At the r2SCAN level, a neutral vacant potassium site (Vac(K)) (site 1 of 2) in FeTa₂K₃O₉ (No. 164) (30-atom supercell) shows a mean radial displacement of the defect's first coordination shell (positive outward) of 0.005 Å and a maximum host-atom displacement of 0.064 Å. At the r²SCAN+D3(BJ) level, a neutral vacant tellurium site (Vac(Te)) (3-fold site) in TeAs₂ (No. 164) (63-atom supercell) shows a mean radial displacement of the defect's first coordination shell (positive outward) of -0.096 Å and a maximum host-atom displacement of 0.096 Å.